Crystal; Method; Remark; BDE(0 K) [eV]
Ti + O dissociation channel of the isolated TiO molecule; B2GP-PLYP-D3(BJ)//ωB97X-D3(BJ); "not checked against measurements; a ground state's spin is unsure"; 6.85